Al1 Ca2 In1 S5 [Cmc21, no. 36]; r²SCAN; bulk modulus: 49 GPa
Au2 Cu5 Si1 [I4/mmm, no. 139]; r²SCAN; bulk modulus: 160 GPa
B1 S3 Zr4 [Cmmm, no. 65]; r²SCAN; bulk modulus: 130 GPa
Au2 Ga4 Pd1 [C2/m, no. 12]; r²SCAN; bulk modulus: 88 GPa
Ba1 Ge4 Ir4 La1 [P4/mmm, no. 123]; r²SCAN; bulk modulus: 94 GPa
As2 Ca1 La1 Pd5 [P4/mmm, no. 123]; r²SCAN; bulk modulus: 106 GPa
Ag1 Cu9 [P4/mmm, no. 123]; r²SCAN; bulk modulus: 154 GPa
Mg3 Sr4 [I4/mmm, no. 139]; r²SCAN; bulk modulus: 18 GPa